Calculations on the (1 1 0) InGaNAs surface in Pmc21 (9.9 Å thick film) with HSE06 yield a valence band maximum below the vacuum level of 5.5 eV. Calculations on the (100) surface of SrBe2P2 in I4/mmm (9.1 Å film) with r2SCAN yield a valence band maximum below the vacuum level of 4.1 eV. With PBEsol, we obtain for the (11-20) surface of Li2YO6I in R-3 (7.7 Å film) a valence band maximum below the vacuum level of 6.3 eV. Calculations on the (0 0 1) GdFeO3-type BiRhO3 surface (5.3 Å thick film) with r2SCAN yield a valence band maximum below the vacuum level of 4.3 eV.